Computed values

When Ni(CO)4 on the Ni/Si-terminated (111) surface of NiSi is calculated with rev-vdW-DF2 (remark: some starts fell apart, so it may be short-lived), the maximum C-O bond length within the adsorbate is 1.43 Å.

When C_ad on the Co/Si-terminated (110) facet of CoSi2 is calculated with RPBE//rev-vdW-DF2 (remark: the same calculation in rev-vdW-DF2 missed its lab check), the reaction energy of formation from gaseous CH4 and gaseous H2 is 2.46 eV.

When the reaction Si-C + H2O → Si-OH + H-C of one molecule with one Si-C bond in a-SiOCN containing 11 at.% H (Si40O40N18C10H14 cell) (at one 1.86 Å bond picked as typical, with the attacked Si bonded to 2 O, 1 N and 1 C, and the leaving C to 2 H and 2 Si at angles of 109°, 110° and 112° to the bond) is calculated with r²SCAN+rVV10 (remark: this method missed its lab check on reaction energies; the glass is a bond-switching model), the reaction free energy ΔG (T = 25 °C, p = 1 bar for each gas) is 0.29 eV, the reaction free energy ΔG (T = 400 °C, p = 1 bar for each gas) is 0.91 eV and the reaction free energy ΔG (T = 900 °C, p = 1 bar for each gas) is 1.72 eV.

We ran r²SCAN+rVV10 on carbon in an interstitial position (C_i) in orthorhombic GeSe (remark: the spin is unsure; a lower state may be missing) and found that its C site-projected magnetic moment inside the PAW augmentation sphere, defect charge -1 is 0.08 μB.